DFT results

formula	system	method	remark	total energy minus that of the AbBcA BcCaB stacking [meV per unit cell]	d_int (distance between the layers' facing atomic planes) [Å]	potential step ΔV (upper minus lower vacuum) [mV]
a bilayer of α-In2Se3-type Al2Se3 (fourfold side down) with its upper layer shifted 5/12 of the cell's long diagonal from AbBcA AbBcA stacking	sites lettered from the bottom, anions in capitals, AbBcA BcCaB is at 1/3	r²SCAN+rVV10	not checked against measurements; rough, as the gap is nearly or fully closed	8.11	3.388	-3814.4